Computed values

ordered Ba₀.₈Ca₀.₂Se [No. 166], +1.12% shear strain between [0001] and [1-100] | r²SCAN | energy relative to the unstrained cell: 0.430 meV/atom | shear stress: 0.358 GPa